Calculated properties

Task: estimate the DFT-r2SCAN result for a niobium-for-titanium substitution (site 1 of 3) in TaTi₃Si₃Ge in Pmm2 (1 of 12 replaced).
Answer: density of states within about 0.4 eV of the Fermi energy 0.514 states/eV per atom